Simulation summary

m-ZrO2(-111) fluorinated to 18.0 F per nm², ligand transfer F* + Sn(acac)2 → acac* + SnF(acac), which hands acac to a top Zr atom (originally bonded to 5 F and 3 O), surface area of 1.33 nm² per cell | r2SCAN+rVV10 (remark: the starting site has a lower form; the surface is metastable, as it has a lower form) | d_O-Zr (new bond, product) 2.35 Å
ZrF4(100) in the β phase, ligand transfer F* + Hhfac → hfac* + HF, which hands hfac to a top Zr atom (originally bonded to 6 F), surface area of 1.54 nm² per cell | r2SCAN+rVV10 | d_O-Zr (new bond, product) 2.17 Å